DFT results

monoclinic HfO2(001) on amorphous SiO2, Hf atom (bonded to 1 H at 2.00 Å and 7 O at 2.06 to 2.31 Å; bonded to the added H; 4.1 Å into the monoclinic HfO2 from the interface) at interstitial H (charge -1; 4.5 Å into the monoclinic HfO2 from the interface) in a stack by HSE06 ΔSCF (remark: atoms' shifts narrowly missed their lab check; one small model of the interface; the frozen core made Hf's shifts 21% too large in test molecules) → ΔBE of Hf 4f (reference: mean line inside monoclinic HfO₂, defect absent) -0.57 eV
α-cristobalite SiO2(101) with 2.4 OSiMe3 and 2.4 OH per nm², surface C atom (bonded to 3 H, and to C of the adsorbate; 1.4 Å below the adsorbate-free surface's top heavy atom) beside reacted HCOOH (turned into C2H5O2 (with CH3 from the slab, on Si)), coverage 0.61 per nm² by r²SCAN+rVV10 (remark: one of several forms of this termination; other products may be lower) → bond distance R(C–H) 1.09 Å, bond length from surface C to adsorbate C 1.51 Å